| crystal | system | theory | remark | initial-state O 1s binding-energy shift (relative to its element's mean in the defect-free film) [eV] | initial-state O 1s binding-energy shift (relative to the same atom without the defect) [eV] |
|---|---|---|---|---|---|
| amorphous In-Ga mixed oxide with a molar In-to-Ga ratio of 2:1 | O atom (bonded to 4 In; 2.80 Å from the defect) at an O vacancy (charge +2; the missing O was bonded to 3 In and 1 Ga; nearest metals In at 2.3 Å, Ga at 2.4 Å, In at 2.5 Å, In at 3.2 Å and Ga at 3.5 Å) | r2SCAN meta-GGA | not checked against measurements; a learned potential made the glass; without the cell's charged background, about 0.2 eV higher per unit of positive charge; with the core hole its sign may differ | 0.29 | 0.17 |
| amorphous 2:1:3 indium-gallium-zinc oxide | O atom (bonded to 3 In and 1 Zn; 3.99 Å from the defect) at an O vacancy holding two H (charge 0; as two H on metals; the missing O was bonded to 1 Ga and 3 Zn; nearest metals Zn at 1.9 Å, Zn at 2.0 Å, Zn at 2.5 Å, Ga at 3.2 Å and Zn at 3.3 Å) | r2SCAN meta-GGA | not checked against measurements; a learned potential made the glass; with the core hole its sign may differ | -0.07 | 0.05 |